DFT results

SrHgNpBr6 (space group P312) was studied in r2SCAN+rVV10, where its me* (DOS) equals 8.0 m0, its conduction band effective density of states Nc at 300 K equals 5.7e+20 cm^-3, its energy offset of the next same-spin conduction band equals 0.00 eV, its E_CBM(opposite spin) − E_CBM equals 0.71 eV, its effective mass of holes equals 1.4 m0 and its mdh* equals 0.81 m0.
Within DFT (r2SCAN), Y2RuCu3Ga4 (space group P-4m2) is found to have a compression modulus of 114 GPa.